{"compound": "LiMgN", "space_group": "F4̄3m, No. 216", "system": "(110) surface plane, 3.5 Å thick film", "method": "r²SCAN+rVV10", "remark": "doubtful: it includes the strain energy of another functional's geometry", "E_surf [J m-2]": 1.36}
{"compound": "Cu₅Al₄", "space_group": "I4/mmm, No. 139", "system": "(110) surface plane, 5.6 Å thick film", "method": "r²SCAN+rVV10", "E_surf [J m-2]": 1.67}
{"compound": "Fe₂Pd₈Al", "space_group": "C2/m, No. 12", "system": "(100) surface plane, 13.2 Å thick film", "method": "EAM (force field)", "E_surf [J m-2]": 1.86}
{"compound": "Ni₆SnTeSe", "space_group": "I4mm, No. 107", "system": "(100) surface plane, 5.6 Å thick film", "method": "HSEsol", "remark": "doubtful: it includes the strain energy of another functional's geometry", "E_surf [J m-2]": 1.06}